First-principles data

* Ba₆Ni₅O₁₅ in R32, no. 155, Ni-site Fe (site 3 of 3), 1 in 5: DFT-r2SCAN a 9.944 Å, lattice parameter c 12.72 Å, ⟨dNN⟩ (dopant site, 6-fold coordination) 1.867 Å, relative change in volume per atom 0.237 %
* In₃AlAs₄ in Cm, no. 8, Al-site Fe (site 2 of 2), 1 in 6: DFT-HSE06 a 7.354 Å, cell length b 4.246 Å, lattice parameter c 27.79 Å, ⟨dNN⟩ (dopant site, 4-fold coordination) 2.521 Å, relative change in volume per atom -0.020 %
* V₅S₈ in C2/m, no. 12, vanadium-site Cd (site 1 of 3), 1 in 10: DFT-PBEsol a 11.13 Å, cell length b 6.518 Å, lattice parameter c 7.942 Å, ⟨dNN⟩ (dopant site, 6-fold coordination) 2.573 Å, relative change in volume per atom 6.244 %
* Ni7Zn3 in C2/m: DFT-PBEsol a 12.72 Å, cell length b 3.584 Å, lattice parameter c 4.969 Å, lattice parameter β (conventional cell) 103.8 degrees
* Mg₃FeAl₉Si₅ in P6̄2m, no. 189, Al-site Cd (3-fold site), 1 in 18: DFT-r2SCAN a 6.629 Å, lattice parameter c 7.862 Å, ⟨dNN⟩ (dopant site, 3-fold coordination) 2.614 Å, relative change in volume per atom 1.508 %
* HfGeSi₂O₈ in Cmm2, no. 35, O-site N (next to 1 Ge, 1 Hf and 1 Si), 1 in 16: DFT-HSE06 a 6.108 Å, cell length b 6.307 Å, lattice parameter c 5.816 Å, ⟨dNN⟩ (dopant site, 3-fold coordination) 1.950 Å, relative change in volume per atom 0.491 %
* SrZnInGa₂ in C2, no. 5: DFT-r2SCAN a 6.265 Å, cell length b 11.34 Å, lattice parameter c 4.431 Å, theoretical density 6.077 g/cm3, mean NN distance 2.748 Å, In–neighbour distance averaged over the 4 closest atoms 2.729 Å
* Sr3PdSn3Bi2 in P-62m: DFT-r2SCAN a 8.226 Å, lattice parameter c 4.633 Å, theoretical density 6.993 g/cm3, mean NN distance 3.111 Å, minimum atomic pair distance r_min 2.937 Å
* Na₂Li₂CaBi₂ in R3̄m, no. 166, Ca-site La, 25% La: DFT-r2SCAN a 4.909 Å, lattice parameter c 26.89 Å, ⟨dNN⟩ (dopant site, 14-fold coordination) 3.504 Å, relative change in volume per atom 0.693 %
* CsRbAg2HfSe4 in P2: DFT-r2SCAN a 6.308 Å, cell length b 6.281 Å, lattice parameter c 7.717 Å
* monoclinic ZrO2 in P21/c, Gd substituting for Zr, 1 in 8: DFT-PBEsol a 5.219 Å, cell length b 5.231 Å, lattice parameter c 5.336 Å, ⟨dNN⟩ (dopant site, 7-fold coordination) 2.282 Å, relative change in volume per atom 2.852 %
* alpha-Zn₃BPO₇, Zn-site Fe (site 1 of 3), 1 in 12: DFT-HSE06 a 9.769 Å, cell length b 12.86 Å, lattice parameter c 4.930 Å, ⟨dNN⟩ (dopant site, 5-fold coordination) 2.097 Å, relative change in volume per atom 0.300 %
* MgCdSSe in Pmc21, P substituting for S, 1 in 8: DFT-r2SCAN a 4.227 Å, cell length b 7.149 Å, lattice parameter c 6.835 Å, ⟨dNN⟩ (dopant site, 4-fold coordination) 2.550 Å, relative change in volume per atom 0.434 %
* 2H beta-GaSe: r2SCAN+D3(BJ) a 3.754 Å, lattice parameter c 16.12 Å; vs measured: a = 3.755 Å (β (GaS type), β assignment uncertain)
* Th3P4-type Th₃As₄: DFT-HSE06 a 8.854 Å; vs measured: a = 8.85 Å (Th3P4 type)
* Ba₂Au₄Sn₃Sb in C222, no. 21, Ba-site K, 1 in 6: DFT-PBEsol a 6.820 Å, cell length b 6.817 Å, lattice parameter c 11.05 Å, ⟨dNN⟩ (dopant site, 16-fold coordination) 3.670 Å, relative change in volume per atom -0.106 %